First-principles data

hexagonal TiN (space group P6_3/mmc, #194); r2SCAN meta-GGA; net moment 0.0 μB/atom